First-principles data

r2SCAN+rVV10 run on partially Cl-substituted Si(111):H (one H per top Si atom, 2.6 H nm⁻² exchanged for Cl), 1.15 nm² cell (remark: from a provisional projection) finished: ⟨ICOHP⟩ of intact Si–Si back bonds, before modification, surface Si sites taking up 1 added Cl = -5.55 eV, bond-averaged ICOHP for intact back bonds from surface Si with 1 added Cl to neighboring Si, after modification = -5.56 eV
r2SCAN+rVV10 run on a rearranged form of amorphous Si3N4 with NH2 and NH, after adsorbing 1.7 HF per nm², 1.16 nm² cell (remark: a rebuilt layer, which a real surface needn't reach; from a provisional projection; one patch of a glass that a learned potential made) finished: baseline mean ICOHP per surviving N–Si back bond, prior to modification, surface N that goes on to bond 1 added H = -7.58 eV, mean ICOHP per intact N–Si back bond in the modified surface, surface N carrying 1 added H = -8.32 eV